[scalar-relativistic LDA] Ne + S system (two neutral atoms in free space), spin-polarized (unrestricted), lowest state found (remark: unlike r2SCAN's): net number of unpaired spins (0.2 Å apart) = 0.00, net number of unpaired spins (0.25 Å apart) = 0.00, net number of unpaired spins (0.3 Å apart) = 0.00, net number of unpaired spins (1.8 Å apart) = 0.00
[scalar-relativistic r²SCAN] V + Lu system (two neutral atoms in free space), spin-polarized (unrestricted), lowest state found (remark: spin-contaminated, so the true ground state's may differ): net number of unpaired spins (1.3 Å apart) = 0.00, net number of unpaired spins (1.4 Å apart) = 0.00, net number of unpaired spins (1.5 Å apart) = 0.00, net number of unpaired spins (1.6 Å apart) = 0.00, net number of unpaired spins (2 Å apart) = 4
[scalar-relativistic r²SCAN] an isolated pair of neutral Cr and Ba atoms, lowest electronic state found, spin-unrestricted (remark: spin-contaminated, so the true ground state's may differ): net number of unpaired spins (2 Å apart) = 4, net number of unpaired spins (2.2 Å apart) = 4, net number of unpaired spins (2.4 Å apart) = 4, net number of unpaired spins (2.6 Å apart) = 4
[scalar-relativistic r²SCAN] an isolated pair of neutral Ga and Tl atoms, lowest electronic state found, spin-unrestricted (remark: spin-contaminated, so the true ground state's may differ): net number of unpaired spins (0.35 Å apart) = 2